formula, case, method, remark, adsorption energy before reaction (negative if bound) [eV], reaction energy (from the separated reactants to the product) [eV]
bare GaN(000-1)-2×2 surface with Ga adatoms, "reaction Ga(CH3)3(g) → Ga(CH3)2* + CH3* (dissociative adsorption; Ga(CH3)2 goes to the N rest atom and CH3 to the Ga adatom) at an adatom and the nearest rest atom (bare Ga and bare N), 1.05 nm² simulation cell", HSE06-D3(BJ)//r2SCAN+rVV10, not checked against measurements, -2.54, -3.80